In4B3P7 in Imm2 by r²SCAN+rVV10 (remark: doubtful: it includes the strain energy of another functional's geometry) → ΔEf -0.11 eV per atom
SnPb5Se4Te2 in No. 6 by HSE06 (remark: doubtful: it includes the strain energy of another functional's geometry) → ΔEf -0.38 eV per atom
Zn4S2SeTe in I-42m by HSE06 → calculated lowest direct band-gap energy E_dir 2.359 eV
CaAu2Sn7 in I4/mmm by MS-B86bl → electronic density of states near the Fermi level (within about 0.2 eV) 0.443 states/eV per atom
Pd4NiIr in No. 38, (001) in-plane biaxial strain of +0.75% by r²SCAN → electronic density of states near the Fermi level (within about 0.2 eV) 1.054 states/eV per atom, spin polarization near EF -24.99 %, largest on-site spin moment 1.186 Bohr magnetons
WTiB2 in No. 38 by LDA (remark: doubtful) → average Fermi velocity 4.565 10⁵ m/s
C4H6 in No. 12, biaxially strained by -2.25% in the (001) plane, cell otherwise fixed by LDA → calculated band gap 4.51 eV
ScHfIn in P4/nmm by MACE-MPA-0 (machine-learned potential) → cell volume per atom 23.8 A^3/atom
SnLi2Br6 in No. 162 by MACE-MPA-0+D3(BJ) (machine-learned potential) (remark: without LO-TO splitting) → highest phonon wavenumber at q = 0 (without LO–TO splitting) 291 cm⁻¹
CH8N4O4Se in No. 2, keeping the CH8N4O4S lattice by HSE06+BSE → EB of the lowest-lying direct exciton 2.375 eV, lowest bright exciton energy 5.085 eV, refractive index at 589 nm including excitonic effects 1.711
CoFe8 in No. 139 by r²SCAN → electronic density of states near the Fermi level (within about 0.2 eV) 0.627 states/eV per atom, spin polarization near EF -64.54 %, largest on-site spin moment 2.767 Bohr magnetons
Ta7Co in Im-3m by r²SCAN → electronic density of states near the Fermi level (within about 0.2 eV) 1.017 states/eV per atom